Calculated properties

Compound & Symmetry & Case & Method & Remark & Result \\
\hline
monoclinic Ta$_{3}$V$_{3}$O$_{13}$ & No. 8 & - & r2SCAN & - & largest spin moment on one atom 1.297 μB \\
hexagonal ScCoGe (10$\bar{1}$0) & No. 189 & 5.5 Å thick film & PBEsol & - & net magnetic moment 0.2 μB/atom \\
rhombohedral IrPt$_{3}$Ni$_{3}$ & No. 148 & - & PET-OMat-S (machine-learned potential) & - & elastic constant C44 76.73 GPa; Poisson's ratio (Hill average) 0.331; longitudinal speed of sound in a polycrystal 4.476 km/s; transverse speed of sound in a polycrystal 2.250 km/s; elastic Debye temperature 315.5 K \\
orthorhombic LaCu$_{2}$Au & No. 63 & - & r²SCAN+SOC & - & volume 20 Å³/atom \\
HfTiVTa2C5 & No. 6 & - & optB88-vdW & doubtful: it includes the strain energy of another functional's geometry & energy of mixing from Ti2VTa2C5 and Hf2VTa2C5 in the R3m structure 10.44 meV/atom \\
trigonal InGa$_{2}$N$_{2}$As & No. 156 & neutral arsenic vacancy (V$_{\mathrm{As}}$), 24-atom supercell & LDA & - & density of states within about 0.4 eV of the Fermi level 0.235 states/eV per atom \\
cubic Au$_{3}$TaSe$_{4}$ & No. 215 & vanadium substitutional on tantalum, on 1 of 4 sublattice sites & r2SCAN & - & substitution energy 0.6 eV \\
monoclinic Hf$_{2}$ZrCo$_{9}$ & No. 12 & neutral hafnium vacancy (V$_{\mathrm{Hf}}$), 36-atom supercell, referenced to the pure elements & PBEsol & - & formation energy 3.8 eV \\
tetragonal KLi$_{2}$F$_{3}$ (100) & No. 139 & 7.5 Å thick film & PET-MAD-S 1.6 (machine-learned potential) & - & surface energy 0.5 J/m2 \\
tetragonal Sc$_{4}$ZrRh$_{5}$ (110) & No. 123 & 9.0 Å thick film & r2SCAN & - & surface energy 1.7 J/m2 \\
monoclinic PtCu$_{5}$ & No. 8 & neutral copper-on-platinum antisite (Cu$_{\mathrm{Pt}}$), 36-atom supercell & PBEsol & - & density of states within about 0.4 eV of the Fermi level 0.370 states/eV per atom \\
trigonal CaPdSeO$_{6}$ & No. 149 & - & r2SCAN & - & mean electron effective mass 2.98 m_e \\
orthorhombic Ag$_{3}$PSe$_{4}$ & No. 31 & bismuth substitutional on phosphorus (Bi$_{\mathrm{P}}$), on 1 of 4 sublattice sites & r2SCAN & - & substitution energy 0.7 eV \\
cubic MgCuP & No. 216 & - & PBEsol & - & lowest optical phonon at the zone centre (negative if imaginary) 134.4 cm⁻¹; birefringence (extraordinary less ordinary index) 0.000 \\
monoclinic Y$_{2}$Sc$_{5}$N$_{7}$ & No. 12 & - & PBEsol & - & volume 12 Å³/atom \\
orthorhombic Pd$_{3}$S (100) & No. 63 & 14.6 Å thick film & v2-sregTM & - & density of states within about 0.2 eV of the Fermi level 0.472 states/eV per atom \\
β-PbO2 & P42/mnm & (100) surface, 10.0 Å film & r2SCAN & - & electron affinity 7.3 eV \\
MgHgI2 & P63/mmc & Cl substituting for I, 25% Cl & DD-r²SCANH & - & calculated widest gap near the Fermi level 4.536 eV; calculated gap between filled and empty levels 4.536 eV \\
wurtz-stannite Ag$_{2}$CdSiS$_{4}$ & - & - & r2SCAN & - & formation energy -0.6 eV/atom \\
monoclinic Au$_{6}$Sn$_{2}$Bi (001) & No. 15 & 14.0 Å thick film & r²SCAN+D3(BJ) & doubtful: it includes the strain energy of another functional's geometry & surface energy 0.7 J/m2 \\
orthorhombic Sb$_{2}$OS$_{2}$ (110) & No. 36 & 11.1 Å thick film & MACE-MPA-0+D3(BJ) (machine-learned potential) & - & surface energy 0.5 J/m2 \\
trigonal Tl$_{2}$LiMnH$_{6}$ & No. 164 & - & HSE06 & - & volume 13 Å³/atom \\
Ti2Nb4CN5 & P1 & P substituting for N (site 1 of 5), 1 in 15 & PBEsol & - & substitution energy 2.9 eV \\
cubic Sc$_{6}$Sn$_{2}$O (111) & No. 225 & 10.2 Å thick film & r2SCAN & - & work function 3.8 eV \\